SCAN run on ZrSnGe2O8 (Cmmm) finished: CBM effective mass = 0.32 m_e
PBEsol+D3(BJ) run on cotunnite-type calcium fluoride finished: CBM effective mass = 0.54 m_e
optB88-vdW run on Sn2ZrPbO6 (Fm-3m) finished: CBM effective mass = 0.27 m_e
r2SCAN meta-GGA run on CdSiCS (P3m1), under uniaxial strain of -1% in the [0001] direction finished: CBM effective mass = 0.32 m_e
r²SCAN+D3(BJ) run on ordered MoS0.25Se1.75 (Pm) (remark: doubtful) finished: CBM effective mass = 0.64 m_e
DFT (PBE) run on ordered KTa0.5Nb0.5O3 (R3m) (remark: doubtful) finished: CBM effective mass = 0.63 m_e
r²SCAN+rVV10 run on Sc2Y2AlN5 (R3m) finished: CBM effective mass = 0.26 m_e
DFT (PBEsol) run on titanium dioxide (P63/mmc) finished: CBM effective mass = 0.99 m_e; vs measured: TiO2 (anatase, I41/amd): electron mass = 1 m_e (smallest effective mass, slightly oxygen-deficient)
DFT (PBEsol) run on ordered Na0.5Li0.5AlS2 (C2221) finished: CBM effective mass = 0.34 m_e
r2SCAN meta-GGA run on WMoO6 (P4mm) (remark: doubtful) finished: CBM effective mass = 0.26 m_e
optB88-vdW run on Si2GeO6 (C2), uniaxial ε_[010] = +1%, ε⊥ = 0 finished: CBM effective mass = 0.53 m_e
PBE+D3 run on Ge4N4OS (Cm), under uniaxial strain of -1% in the [010] direction finished: CBM effective mass = 0.30 m_e
r²SCAN+D3(BJ) run on Bi2Te2Se, 2D sheet, +1.6% equibiaxial in-plane strain finished: CBM effective mass = 0.11 m_e
PBE+D3 run on hieratite (potassium hexafluorosilicate), under uniaxial strain of +0.8% in the [001] direction finished: CBM effective mass = 0.57 m_e
revPBE run on ordered Ge1.5Si1.5N4 (R-3m) finished: CBM effective mass = 0.36 m_e
mBJ run on HfSnSi2O8 (Immm) finished: CBM effective mass = 0.40 m_e